A neutral interstitial F atom (F_i) in Cd6 Se5 Te1 (Pmm2, orthorhombic) (24-atom host supercell) was studied in TASK, where its calculated largest gap near EF equals 1.885 eV and its calculated ε(lowest unoccupied) − ε(highest occupied) equals 0.000 eV.

Within MACE-MPA-0 (machine-learned potential), Ca2Cu2AsSb (P-6m2) is found to have an atomic volume of 22.0 Å3/atom.

Within HSE06, a Ta-on-Cd substitution (TaCd) in Cd1 In2 O4 (I41/amd, tetragonal) (1 in every 4 substituted) is found to have a calculated largest gap near EF of 1.717 eV and a calculated ε(lowest unoccupied) − ε(highest occupied) of 0.000 eV.

A Mn-on-Nb substitution (MnNb) in lithium niobite (LiNbO2) (1 in every 8 substituted) was studied in r²SCAN, where its calculated largest gap near EF equals 0.238 eV and its calculated ε(lowest unoccupied) − ε(highest occupied) equals 0.221 eV.

A sheet of Hf1 S2 Se2 Zr1 (Pm, monoclinic) (1L) was studied in rVV10, where its energy of cleavage equals 0.38 J m-2.

Within PBEsol+D3, the (010) surface of BaMgSi (Pnma) (4.8 Å film) is found to have a γ_surf of 0.93 J m-2.

Ag1 C1 K1 O3 (Pcca, orthorhombic) was studied in SevenNet-0+D3(BJ) (machine-learned potential), where its Voigt–Reuss–Hill shear modulus equals 15.83 GPa, its Hill Young's modulus EH equals 41.29 GPa and its νH equals 0.304.

Within BLYP, a Ta-on-Ti substitution (TaTi) in Al1 C1 Ti3 (Pm-3m, cubic) (1 in every 24 substituted) is found to have an electronic DOS in a window of about ±0.4 eV centered on the Fermi energy of 0.741 states/eV per atom.